Crystal; System; Method; Remark; Activation energy Ea for diffusion of the defect with charge +2 between 100 and 400 °C [eV]; log10 of the frequency factor D0 for diffusion in cm²/s, charge +2, 100–400 °C
oxygen vacancy in low-density amorphous InGaZnO4 (4.75 g/cm³); 168-atom supercell, sample 5; DD-PBE0 + transition-state theory with r²SCAN prefactors; "a learned potential made the glass; not checked against measurements; corrected for the glass's own relaxation"; 1.46; -1.6